Simulation summary

a-Al2O3 between tungsten (110) contacts, model's 2 Al atoms bonded to three O and three W in the amorphous Al2O3 in a stack
functional: PBEsol on r2SCAN geometries
remark: atoms' shifts narrowly missed their lab check; one small model of the interface; the stack has a lower, rebuilt form; the shift's zero is unsure by a few tenths of an eV; the frozen core made Al's shifts 12% off in test molecules
site-averaged initial-state Al 2p XPS shift relative to the mean line 3 to 5.5 Å away from the metal in amorphous Al2O3: -0.24 eV
minimum initial-state Al 2p binding energy minus the mean value in the amorphous Al2O3 layer 3–5.5 Å from the metal: -0.28 eV
maximum initial-state Al 2p binding energy minus the mean value in the amorphous Al2O3 layer 3–5.5 Å from the metal: -0.20 eV